When the (010) surface of SiGe [Amm2] (9.9 Å film, hydrogen-capped) is calculated with LDA (remark: doubtful: it includes the strain energy of another functional's geometry), the excess energy per unit surface area vs. the bulk and free H₂ molecules is 0.188 J/m2. When a (112̄0)-oriented R8 Ge surface [R3̄, No. 148] (17.3 Å layer with hydrogen surface passivation) is calculated with PBEsol, the excess energy per unit surface area vs. the bulk and free H₂ molecules is 0.503 J/m2. When a (101̄1)-oriented SiSn surface [R3̄m, No. 166] (10.7 Å layer with hydrogen surface passivation) is calculated with MACE-MPA-0 (machine-learned potential), the excess energy per unit surface area vs. the bulk and free H₂ molecules is 0.257 J/m2. We ran rSCAN on a (111)-oriented Si surface (6.3 Å layer with hydrogen surface passivation) (remark: doubtful: it includes the strain energy of another functional's geometry) and found that its excess energy per unit surface area vs. the bulk and free H₂ molecules is 0.095 J/m2. We ran PBE on a (101)-oriented bct C surface [I4/mmm, No. 139] (4.3 Å layer with hydrogen surface passivation) (remark: doubtful: it includes the strain energy of another functional's geometry) and found that its excess energy per unit surface area vs. the bulk and free H₂ molecules is -0.658 J/m2. We ran PBE on a (0001)-oriented SnGe surface [R3̄m, No. 166] (7.2 Å layer with hydrogen surface passivation) and found that its excess energy per unit surface area vs. the bulk and free H₂ molecules is 0.408 J/m2. We ran PBE on a (110)-oriented zinc-blende SiC surface (9.3 Å layer with hydrogen surface passivation) and found that its excess energy per unit surface area vs. the bulk and free H₂ molecules is -0.108 J/m2. When a (111)-oriented diamond cubic Sn surface (7.5 Å layer with hydrogen surface passivation) is calculated with SevenNet-0 (machine-learned potential), the excess energy per unit surface area vs. the bulk and free H₂ molecules is 0.300 J/m2.